Simulation summary

Crystal	Symmetry	Case	Theory	Remark	Result	observed
Mn2CoGe	F-43m, #216	-	PBEsol	doubtful: a reported test of magnetic order or of stability may not show what is said of it	maximum local spin moment 2.650 μB	-
MgHgPb2S2Se2	P2/m	-	r²SCAN	-	formation energy from the elements -0.69 eV atom⁻¹	-
Ta2Ni3Zn	P63/mmc	V substituting for Ta, 1 in 12	PBEsol	-	electronic density of states near the Fermi level (within about 0.4 eV) 1.060 states/eV per atom; degree of spin polarisation around EF 0.62 %; total magnetic moment per cell 1.554 μB; maximum local spin moment 1.354 μB	-
NaCrSe2	R3m, #160	-	rMS-RPBEl	-	hole conductivity effective mass (directional harmonic mean) 1.143 m₀; maximum local spin moment 3.115 μB	NaCrSe2 (R-3m): ordered moment 2.36 μB (for Cr, powder neutron diffraction)
MnSn4Te5(1 1 0)	I4, #79	thickness t = 20.7 Å	HSE12s	not the ground state	EA 3.90 eV	-
UTcC2(0 0 1)	Pnma, #62	thickness t = 5.5 Å	HSE06	-	work function φ 4.93 eV	-
Ce2In(11-20)	P6_3/mmc, #194	thickness t = 8.1 Å	PBEsol	-	work function φ 3.31 eV	-
Sr2MgPoO6	C2/m, #12	neutral oxygen monovacancy (V_O) (3-fold site), vs. pure elements, 30 atoms/cell	r²SCAN	-	formation enthalpy 2.21 eV	-
Ti2Mo2C3	R-3m, #166	neutral titanium monovacancy (V_Ti), vs. pure elements, 28 atoms/cell	PET-OMAD-S (machine-learned potential)	-	formation enthalpy 7.68 eV	-
VRh2	-	(100) thin film, around 10 angstroms thick, outermost rhodium swapped out for platinum	PBEsol	-	⟨dNN⟩ 2.480 Å; thickness between the outermost atoms 9.578 Å; nearest-neighbor distance between a substituted site and the rest of the film 2.604 Å	-
TaWS2Se2	R3m, #160	neutral tungsten monovacancy (V_W), vs. pure elements, 24 atoms/cell	optB88-vdW	doubtful: it includes the strain energy of another functional's geometry	formation enthalpy 4.80 eV	-
Ti2NiAl	I4/mmm	neutral Ni vacancy, 32-atom cell	r²SCAN	-	electronic density of states near the Fermi level (within about 0.4 eV) 1.002 states/eV per atom	-
Al4PAs2Sb	I-42m, #121	-	SG4	-	hole conductivity effective mass (directional harmonic mean) 0.266 m₀	-
BaSr4O5(0 1 0)	C2/m, #12	thickness t = 7.3 Å	LDA	doubtful: it includes the strain energy of another functional's geometry	specific surface energy 1.14 J/m2	-
SnGe2Si13	Cm, #8	neutral antisite silicon on the germanium sublattice (Si_Ge) (next to 1 Ge, 2 Si and 1 Sn), vs. pure elements, 32 atoms/cell	PET-OMat-S (machine-learned potential)	-	formation enthalpy -0.02 eV	-
BaMgPb	P4/nmm, #129	-	PET-OMAD-S (machine-learned potential)	-	elastic stiffness constant C44 11.17 GPa; isotropic Poisson ratio (VRH) 0.246; polycrystalline longitudinal elastic wave velocity vl 2.767 km s⁻¹; vt (polycrystal) 1.606 km s⁻¹; Debye temperature ΘD from the average sound velocity 165.2 K	-
Ti5C4O	Immm	(001) surface, 22.8 Å film	r²SCAN	-	⟨dNN⟩ 2.088 Å; film thickness (nucleus to nucleus) 21.29 Å; shortest interatomic distance 1.995 Å	-
InBiTe	Pnma	(010) surface, 6.7 Å film	HISS	-	ionization potential (IP) 4.75 eV	-
Sr2ZnO3	C2/c, #15	gallium-for-zinc substitution (Ga_Zn), sublattice concentration 1/4	AM05	-	calculated widest band gap in the vicinity of the Fermi level 1.970 eV; calculated HOMO-LUMO gap 0.000 eV	-
HfV2O6(1 1 0)	C2/m, #12	thickness t = 12.9 Å	r2SCAN+D3(BJ)	-	maximum local spin moment 0.801 μB	-
LaRuIrAsP	C222_1, #20	-	MACE-MPA-0 (machine-learned potential)	doubtful: it relaxed to a cell whose proportions differ from the given one's by over 8%	formation energy from the elements -0.90 eV atom⁻¹	-
NiCu3(1 0 0)	I4/mmm, #139	thickness t = 7.1 Å	HISS	-	work function φ 4.51 eV	-
SrMg2Ag2Sn2	R-3m, #166	-	MACE-MPA-0 (machine-learned potential)	-	bulk modulus 38 GPa	-
ZnAl2O4 spinel	-	tellurium-for-zinc substitution (Te_Zn), sublattice concentration 1/8	HSE06	-	lattice parameter a 8.164 Å; average nearest-neighbor distance at the 4-coordinate dopant site 2.218 Å; change in average atomic volume 3.114 %	-